{"compound": "cubic yttrium oxide", "system": "vacancy-N pair (V(Y)–N(O)), global-minimum configuration found for each charge state", "method": "DD-r2SCAN", "remark": "the supercell may bias an open shell's anisotropy; not checked against measurements", "lowest diagonal component of the elastic dipole tensor in its principal axes, for charge state +1 and a Fermi level at the valence band edge (positive if it swells the crystal) [eV]": -6.2, "intermediate principal value of the elastic dipole tensor (positive = expansive) for charge state +1, Fermi level at the VBM [eV]": 2.0, "P_max(q = +1, EF = E_VBM), largest eigenvalue of the elastic dipole tensor (positive = expansion) [eV]": 3.1}